Computed values

Compound, System, Theory, Shortest bond between an Ru atom of the adsorbate and an Ru atom of the surface [Å], "Shortest Ru-Al distance (adsorbate Ru, surface Al) [Å]", Ruthenium–nitrogen bond length in the adsorbate [Å], Longest intra-adsorbate C-N bond length [Å], Ruthenium–carbon bond length in the adsorbate [Å], d(C–C) in the adsorbate [Å]
Ru(Me-amd) adsorbed on Al/Ru-terminated RuAl(110), "Me-amd: N,N'-dimethylacetamidinate", rev-vdW-DF2, 2.35, 2.73, 2.07, 1.45, 2.44, 1.50